Simulation summary

crystal & space group & functional & result \\
\hline
Rb$_3$CrPu$_2$Se$_6$ & C2/m, monoclinic & r²SCAN+rVV10 & local magnetic moment on Cr 3.12 μB; local magnetic moment on Pu 4.81 μB \\
La$_5$Co$_2$ & C2/c, monoclinic & r2SCAN & V$_{zz}$(Co) 11.2 ×10²¹ V/m²; η$_Q$(Co) 0.13; magnitude of C$_Q$(Co) 114 MHz; max. NQR freq. (Co) 24.4 MHz \\
TiPTe & Immm & r2SCAN & N(E$_F$) with SOC 0.08 per eV per atom \\
ScVZn$_4$ & F$\bar{4}$3m, cubic & r2SCAN & unscreened plasma energy of the conduction electrons 4.27 eV; energy of the lowest-lying plasmon 13.79 eV; fraction of incident sunlight absorbed by an opaque specimen 46 %; T$_{vis}$ of a 10 nm film 16 %; mean imaginary dielectric constant ε₂ due to interband transitions at wavelengths of 800 to 2500 nm 15 \\
InAlRuO6 & P-31c & r2SCAN & In 5s contribution to N(E$_F$) in states per eV per In atom 0.009; In 5p contribution to N(E$_F$) in states per eV per In atom 0.016; Al 3p contribution to N(E$_F$) in states per eV per Al atom 0.021; Ru 4d contribution to N(E$_F$) in states per eV per Ru atom 0.96; O 2p contribution to N(E$_F$) in states per eV per O atom 0.30 \\
Rb$_9$O$_2$ & P2$_1$/m, monoclinic & r²SCAN+rVV10 & DOS at E$_F$ 0.35 per eV per atom \\
ScRhIn & P$\bar{6}$2m, hexagonal & r2SCAN & elastic modulus c$_{11}$ 174 GPa; elastic modulus c$_{12}$ 130 GPa; elastic modulus c$_{13}$ 88.8 GPa; elastic modulus c$_{33}$ 133 GPa; elastic modulus c$_{44}$ 51.9 GPa \\
La3Pd3Te4 & I-43d & r²SCAN+rVV10 & number of electrons in occupied 5s states per Te atom 1.7; barycentre of the filled part of the Te 5s band referenced to the Fermi energy -12.90 eV; number of electrons in occupied 5p states per Te atom 4.3; barycentre of the filled part of the Te 5p band referenced to the Fermi energy -4.54 eV \\
La$_2$PdSn & Amm2, orthorhombic & r2SCAN & nearest-neighbour bond length d(Pd–Sn) 2.95 Å; nearest-neighbour bond length d(La–Pd) 3.22 Å \\
TiNb$_{14}$Cr & Cmmm, orthorhombic & r2SCAN & magnetic polarization J 0.016 T; P(E$_F$) -3 % \\
Ta$_5$Ga$_2$C$_3$ & R$\bar{3}$m, rhombohedral & r2SCAN & number of electrons in occupied 5d states per Ta atom 3.9; barycentre of the filled part of the Ta 5d band referenced to the Fermi energy -3.93 eV; number of electrons in occupied 4s states per Ga atom 1.1; barycentre of the filled part of the Ga 4s band referenced to the Fermi energy -6.95 eV; number of electrons in occupied 4p states per Ga atom 2.2; barycentre of the filled part of the Ga 4p band referenced to the Fermi energy -3.61 eV \\
BaGe$_2$Br$_6$ & C2/m, monoclinic & r²SCAN+rVV10 & Br 4p-band center vs. VBM (occupied states) -2.39 eV \\